Simulation summary

Q: What does transition-state theory on HSE06-D3(BJ)//r²SCAN+rVV10 give for the reaction Si-H* + MoO2Cl2 → Si-MoO2Cl* + HCl (ligand exchange on a hydrogen-ended surface) on Si(110) terminated by one H atom per outermost Si atom (1.25 nm² slab cell) (remark: not checked against measurements)?
A: The log10 of the number of barrier crossings per second per free site from the gas at 1 Torr, 100 °C is -15.3, the log10 of the number of barrier crossings per second per free site from the gas at 1 Torr, 200 °C is -11.9, the log10 of the number of barrier crossings per second per free site from the gas at 1 Torr, 300 °C is -9.6, the log10 of the number of barrier crossings per second per free site from the gas at 1 Torr, 400 °C is -7.9, the log10 of the rate coefficient in s⁻¹ for crossing the barrier out of the adsorbed state at 100 °C is -9.6 and the log10 of the rate coefficient in s⁻¹ for crossing the barrier out of the adsorbed state at 200 °C is -4.9.

Q: What does transition-state theory on RPBE//r²SCAN+rVV10 give for the etch step (*NH)2(*O)SiF + H2O(g) → (*NH)2SiF(OH) + *OH (H2O breaking the Si-O back bond; NH in place of two of the site's O neighbours) on SiO₂(101) surface in the α-cristobalite phase with a silanol number of 4.9 OH/nm² (single silanols) (periodic slab with a lateral area of 1.63 nm²) (remark: r2SCAN+rVV10 missed its lab check on barriers)?
A: The decadic logarithm of the barrier-crossing frequency per vacant site in s⁻¹ from the gas at 1 Torr and 25 °C is -27.0, the decadic logarithm of the barrier-crossing frequency per vacant site in s⁻¹ from the gas at 1 Torr and 250 °C is -14.7, the decadic logarithm of the barrier-crossing frequency per vacant site in s⁻¹ from the gas at 1 Torr and 600 °C is -8.0, the common logarithm of the rate coefficient in s⁻¹ for crossing the barrier from the adsorbed state at 25 °C is -21.4, the common logarithm of the rate coefficient in s⁻¹ for crossing the barrier from the adsorbed state at 250 °C is -7.1 and the common logarithm of the rate coefficient in s⁻¹ for crossing the barrier from the adsorbed state at 600 °C is 0.5.